DFT results

- orthorhombic Y2ScNiCu2Al3 in No. 38, neutral Al interstitial (Al_i), 36-atom cell, chemical potentials of the pure elements: HSE06 hybrid DFT (remark: doubtful: it includes the strain energy of another functional's geometry) formation energy 1.11 eV
- Fe5Al3B2 in P4/mbm, neutral Fe vacancy (4-fold site), 40-atom cell, from the pure elements: SevenNet-l3i5 (machine-learned potential) formation energy 1.25 eV
- tetragonal PbSn4S5 in No. 79, neutral S antisite on the Sn site (S_Sn), 30-atom cell, chemical potentials of the pure elements: revTPSS (remark: doubtful: it includes the strain energy of another functional's geometry) formation energy 1.28 eV
- tetragonal Hf4NiGe in No. 97, neutral Hf antisite on the Ni site (Hf_Ni), 24-atom cell, chemical potentials of the pure elements: r2SCAN meta-GGA formation energy 1.98 eV
- trigonal Cs3H2F in No. 164, neutral vacant H site (Vac_H), 24-atom cell, chemical potentials of the pure elements: HSE06 hybrid DFT (remark: doubtful: it includes the strain energy of another functional's geometry) formation energy 0.93 eV
- rhombohedral Ti3Cu3S8 in No. 166, neutral Ti antisite on the Cu site (Ti_Cu) (4-fold site), 28-atom cell, chemical potentials of the pure elements: r2SCAN meta-GGA formation energy -1.86 eV
- orthorhombic InGa2AlAs4 in No. 25, neutral vacant Ga site (Vac_Ga) (site 1 of 2), 32-atom cell, chemical potentials of the pure elements: SevenNet-0+D3(BJ) (machine-learned potential) formation energy 1.92 eV
- orthorhombic Ge5Si2C in No. 35, neutral interstitial Cu atom (Cu_i), 32-atom cell, chemical potentials of the pure elements: r2SCAN+rVV10 (remark: doubtful: it includes the strain energy of another functional's geometry) formation energy 1.33 eV
- monoclinic Co2Pt3Ni4 in No. 12, neutral Co antisite on the Pt site (Co_Pt) (next to 4 Co, 6 Ni and 2 Pt), 36-atom cell, chemical potentials of the pure elements: GAM (remark: doubtful: it includes the strain energy of another functional's geometry) formation energy -0.11 eV
- NbPt12Zn3 in P4/mmm, neutral Zn vacancy (site 2 of 2), 32-atom cell, from the pure elements: r2SCAN meta-GGA formation energy 2.21 eV
- Ba4Mg2RhCu in P-6m2, neutral Mg-on-Cu antisite, 32-atom cell, from the pure elements: MACE-MPA-0 (machine-learned potential) formation energy 0.38 eV
- trigonal CdZn7O8 in No. 156, neutral vacant O site (Vac_O) (site 5 of 8), 64-atom cell, chemical potentials of the pure elements: r2SCAN+D4 formation energy 4.28 eV
- tetragonal ScPt6Al in No. 123, neutral Pt antisite on the Al site (Pt_Al), 32-atom cell, chemical potentials of the pure elements: DFT (PBEsol) formation energy 3.48 eV
- trigonal Y3Ag2Al in No. 164, neutral Al antisite on the Y site (Al_Y) (next to 5 Ag, 3 Al and 6 Y), 36-atom cell, chemical potentials of the pure elements: DFT (PBEsol) formation energy 0.63 eV
- orthorhombic HfTiW14 in No. 65, neutral vacant W site (Vac_W) (site 5 of 6), 32-atom cell, chemical potentials of the pure elements: SevenNet-0 (machine-learned potential) formation energy 3.34 eV
- PtPdAgGa in P4mm, neutral Ga vacancy, 32-atom cell, from the pure elements: PET-OMAD-S (machine-learned potential) formation energy 1.81 eV
- trigonal RuCoCu2Al6 in No. 156, neutral vacant Cu site (Vac_Cu) (next to 8 Al and 3 Ru), 40-atom cell, chemical potentials of the pure elements: AM05 (remark: doubtful: it includes the strain energy of another functional's geometry) formation energy 1.65 eV
- monoclinic In6N2P3As in No. 8, neutral vacant In site (Vac_In) (site 2 of 4), 36-atom cell, chemical potentials of the pure elements: DFT (PBEsol) formation energy 2.23 eV
- monoclinic Ta4WC2N3 in No. 8, neutral vacant N site (Vac_N) (site 2 of 3), 30-atom cell, chemical potentials of the pure elements: r2SCAN+SOC (remark: doubtful: it includes the strain energy of another functional's geometry) formation energy 3.93 eV
- Bi2InSe4I in C2/m, neutral I interstitial, 24-atom cell, from the pure elements: r2SCAN meta-GGA formation energy 1.80 eV
- tetragonal PtPd12Bi3 in No. 123, neutral Pt antisite on the Pd site (Pt_Pd) (site 2 of 5), 32-atom cell, chemical potentials of the pure elements: DFT (PBEsol) formation energy 0.30 eV
- triclinic KSO4 in No. 2, neutral vacant O site (Vac_O) (site 1 of 4), 24-atom cell, chemical potentials of the pure elements: SevenNet-l3i5 (machine-learned potential) formation energy -0.46 eV
- orthorhombic TiIrSi in No. 62, neutral vacant Si site (Vac_Si), 24-atom cell, chemical potentials of the pure elements: mBEEF (remark: doubtful: it includes the strain energy of another functional's geometry) formation energy 3.34 eV
- trigonal Mg2Al2Se3Te2 in No. 164, neutral interstitial Xe atom (Xe_i), 63-atom cell, chemical potentials of the pure elements: vdW-DF2 (remark: doubtful: it includes the strain energy of another functional's geometry) formation energy 5.09 eV